First-principles data

When cyclo[C(C(CH2)(CH3))CHCHC(CH2)CHCH](ads) + O(ads) → cyclo[C(C(CH)(CH3))CHCHC(CH2)CHCH](ads) + OH(ads) on Ru(0001) is calculated with harmonic transition-state theory on RPBE//rev-vdW-DF2, the log10 of the forward rate constant in s⁻¹ (200 °C, per site at unit coverages) is -1.6, the log10 of the forward rate constant in s⁻¹ (300 °C, per site at unit coverages) is 1.0, the log10 of the forward rate constant in s⁻¹ (400 °C, per site at unit coverages) is 2.8 and the log10 of the backward rate constant in s⁻¹ (300 °C, per site at unit coverages) is 4.2.
We ran harmonic transition-state theory on r2SCAN+rVV10//rev-vdW-DF2 on decomposition of surface-bound SiH3OC(CH3)(CHC(CH3)(O)) to adsorbed acetylacetonate and adsorbed SiH3 on molybdenum (111) (acac: acetylacetonate) (remark: the same calculation in rev-vdW-DF2 missed its lab check on barriers; a lower, chelated state may have been missed; it probably has a faster way to split; only an estimate, as no saddle converged) and found that its log10 of the forward rate constant in s⁻¹ (200 °C) is 11.7, its log10 of the forward rate constant in s⁻¹ (300 °C) is 11.9 and its log10 of the forward rate constant in s⁻¹ (400 °C) is 12.0.